First-principles data

* Si dangling bond (backed by two Si and one Ge) with B in place of the Si near the interface of SiO2 on Si0.5Ge0.5(001) strained to Si, depth in Si0.5Ge0.5 = 0.8 Å, relative to interface 2: HSE06 (remark: one site in one model; this method missed its lab check) transition level above valence band of Si0.5Ge0.5 (0/-1) 0.42 eV
* Ge vacancy near the interface of pseudomorphic Si0.5Ge0.5 on Si(001), distance from interface 1 into Si0.5Ge0.5 = 2.1 Å, 4 bonds to Si: r2SCAN (remark: one site in one model; a metastable level in HSE06; a nearby site is lower; a lower state of another sort isn't counted; not converged with the cell's size; the same calculation in HSE06 missed its lab check) transition level above valence band of Si0.5Ge0.5 (0/-2) 0.14 eV
* H_i near the HfO2/SiO2/Si0.5Ge0.5(001) interface (Si0.5Ge0.5 strained to Si), 0.6 Å into the amorphous SiO2 from interface 1, the upper (001) face of Si0.5Ge0.5 against SiO2, bonded to 1 Ge + 1 Si at charge +1, bonded to 1 Si at charge -1: HSE06 (remark: one site in one model; its rebonding leaves an atom further out short of a bond; this method missed its lab check) transition level above valence band of Si0.5Ge0.5 (0/-1) 0.36 eV, transition level below conduction band of Si0.5Ge0.5 (0/-1) 0.37 eV, transition level above valence band of amorphous SiO2 (0/-1) 4.81 eV, transition level below conduction band of amorphous SiO2 (0/-1) 2.67 eV, transition level above valence band of amorphous HfO2 (0/-1) 4.07 eV, transition level below conduction band of amorphous HfO2 (0/-1) 1.48 eV